Simulation summary

| compound | space group | system | theory | remark | result |
|---|---|---|---|---|---|
| potassium strontium indium bromide (KSr2InBr6) | R3, #146 | - | r²SCAN | without LO-TO splitting | highest zone-center phonon 149 cm⁻¹ |
| Cd3HgSb4P4 | R3m, #160 | - | r²SCAN | doubtful | density of states within about 0.4 eV of the Fermi level 0.364 states/eV per atom |
| yttrium palladium aluminum silicide (YPdAlSi2) | I-4m2, #119 | - | SevenNet-0 (machine-learned potential) | - | volume 17.5 Å³ per atom |
| TaIr5 intermetallic | P2/m, #10 | - | r2SCAN+rVV10 | - | density of states within about 0.4 eV of the Fermi level 0.631 states/eV per atom |
| Ru2GaAl intermetallic | Fm-3m, #225 | - | PBEsol+DMFT | - | calculated band gap 0.00 eV |
| BaZnIn3 intermetallic | I4mm, #107 | - | LDA | - | formation energy -0.42 eV per atom |
| InGa3AsBi3 | Amm2 | +1% biaxial strain in the (001) plane | HSE06 | - | volume 31.3 Å³ per atom |
| scandium ruthenium carbide (ScRu3C) | Pm-3m, #221 | - | HSE06 | - | density of states within about 0.2 eV of the Fermi level 0.296 states/eV per atom |
| PtRhCuAl3 | I4/mmm | - | PBEsol | doubtful: the cell and its end members may not have kept one structure | energy of mixing from Rh2CuAl3 and Pt2CuAl3 in the P4/mmm structure 9.242 meV/atom |
| CsRbP2F8 | C2 | - | PBEsol | without LO-TO splitting | highest zone-center phonon 766 cm⁻¹ |
| yttrium nickel boride (YNiB2) | Amm2, #38 | under an applied pressure of 2 GPa | rev-vdW-DF2 | - | density of states within about 0.2 eV of the Fermi level 0.664 states/eV per atom; mean Fermi velocity 2.617 10⁵ m/s |
| K2CdSiTe4 | I-42m, #121 | +2.4% shear, axes [110] and [001] | PBEsol | - | energy relative to the unstrained cell 0.461 meV/atom; shear stress 0.194 GPa |